Calculated properties

| compound | space group | case | functional | remark | result |
|---|---|---|---|---|---|
| CdO<sub>8</sub>S<sub>2</sub>Sr | R-3 | at the lattice parameters of SrMgS<sub>2</sub>O<sub>8</sub> | r2SCAN+D4 | - | static dielectric constant 8 |
| CdGeO<sub>4</sub>SnZn | Pm | - | PBE0+SOC | - | volume per atom 15 A^3/atom |
| AlGa<sub>3</sub>Ge<sub>4</sub>Pt<sub>4</sub> | P-43m | - | PET-MAD-S 1.6 (machine-learned potential) | - | formation energy per atom -0.5 eV atom⁻¹ |
| CInZr<sub>3</sub> | Pm-3m | - | PET-MAD-S 1.6 (machine-learned potential) | without LO-TO splitting | highest Γ-point phonon frequency 548 cm-1 |
| Al<sub>4</sub>As<sub>3</sub>N | Amm2 | +3% equibiaxial strain in (010), other strain components zero | AM05 | - | calculated VBM–CBM gap 0.0 eV |
| B<sub>4</sub>Nb<sub>3</sub>Ta | Cm | - | DFT (PBEsol) | - | bulk modulus B 284 GPa |
| L12 CrPt3 | Pm-3m | - | HSEsol | - | calculated VBM–CBM gap 0.0 eV |
| As<sub>4</sub>Ge<sub>3</sub> | P-43m | - | r2SCAN0 | - | calculated VBM–CBM gap 1.4 eV |
| NiSe<sub>2</sub> (nickel diselenide) | P-3m1 | -2.4% (0001) biaxial strain | r2SCAN+D3(BJ) | - | density of states within about 0.2 eV of the Fermi energy 0.445 states/eV per atom; average band velocity magnitude at E<sub>F</sub> 4.915 10⁵ m/s; energy relative to the unstrained structure 13.20 meV atom⁻¹; direction-averaged in-plane stress σ<sub>ip</sub> (positive for tension) -4.843 GPa |
| Hf3S4Se2 | P31m | - | r2SCAN+rVV10 | - | directionally averaged hole effective mass (harmonic mean) 0.350 m_0 |
| AlCd<sub>2</sub>In<sub>3</sub>O<sub>8</sub> | R-3m | - | hybrid DFT (HSE06) | - | Hill shear modulus 57.91 GPa; modulus of elasticity (Hill average) 154.4 GPa; highest zone-center phonon frequency of the computed cell 642.9 cm-1; CdAl<sub>2</sub>O<sub>4</sub>–CdIn<sub>2</sub>O<sub>4</sub> mixing energy (Fd-3m endmembers as reference) 31.25 meV atom⁻¹; ν<sub>H</sub> 0.333; longitudinal sound velocity v<sub>l</sub> (polycrystalline) 5.910 km/s |
| Ba<sub>2</sub>HfO<sub>6</sub>Zr | Fm-3m | - | RS-DDH | - | calculated VBM–CBM gap 5.3 eV |